- orthorhombic Sr2PdO3 in Immm, orthorhombic: DFT-HSE06 calculated least direct gap 2.29 eV
- rhombohedral Bi2MgI2 in R-3m, rhombohedral: rev-vdW-DF2 volume 37.3 Å³ per atom
- hexagonal HfRhGe in P-62m, hexagonal: DFT-r2SCAN density 12.02 g/cm³, energy above competing phases 9 meV/atom, cohesive energy 6.15 eV/atom, states at Fermi level 0.56 per eV per atom
- TiPtAu2 in Pmmn: DFT-r2SCAN volume 16.2 Å³ per atom